DFT results

a mean-field microkinetic model on optB88-vdW//rev-vdW-DF2 (worse than guessing on published processes) gives thermal ALD of molybdenum on Mo(110) with MoOCl3 as the precursor and 1,3-cyclohexadiene as the co-reactant (doses: 10 Pa for 2 s then 100 Pa for 10 s, with 5 s purges, chd: 1,3-cyclohexadiene) (remark: this model missed its lab check; saturation is unsure, as dense layers rebuild the surface; no growth of Mo; that may be false, as this functional puts deposition too far uphill) a net areal density of Mo atoms added per cycle at 200 °C of 0.0058 atoms/nm², a net areal density of Mo atoms added per cycle at 300 °C of 0.069 atoms/nm² and a net areal density of Mo atoms added per cycle at 400 °C of 0.076 atoms/nm².